Simulation summary

formula  symmetry  method  remark  net magnetic moment μ [μB/atom]
wurtzite-derived orthorhombic zinc tin nitride  No. 33  HSE  -  0.00
Mg2Ga2(CN2)5  No. 12  r2SCANh  -  0.00
HgTiMoO6  No. 60  r2SCANh  -  0.00
Hg2As3P  No. 5  r²SCAN  -  0.00
BaTb2S4  No. 62  r2SCAN+rVV10  4f moments left out  0.00
L21 YPd2Sn  -  GGA-PBEsol  -  0.00
RbCu3O2  No. 164  r²SCAN  -  0.00
strontium metatantalate  No. 12  HSE  -  0.00
Bi2Te3·4H2O  No. 8  optB86b-vdW  -  0.00
calcium hydride  No. 225  HSE06+D3  -  0.00
NaSn2S4  R-3m  r²SCAN  -  0.00
Li2AgSb  F-43m  r2SCAN+rVV10  -  0.00